We ran r²SCAN on a-ZrO2/a-Al2O3 interface with a nearby oxygen vacancy (0.6 Å from interface 1 in a-ZrO2, coordinated by 3 Zr) (remark: one site in one model; shallow levels aren't counted; a lower structure may be missing) and found that its stable charge state q at EF = EV (amorphous ZrO2) is 2 e and its q(EF = E_CBM), a-ZrO2 is 0.00 e.